Task: estimate the r2SCAN+rVV10 result for C10H12BrNO3 (P21).
Answer: average electron effective mass 3.10 m₀

Task: estimate the DFT (r2SCAN) result for V2Ni9Rh (P4/mmm, tetragonal).
Answer: net spin moment 0.00 Bohr magnetons per atom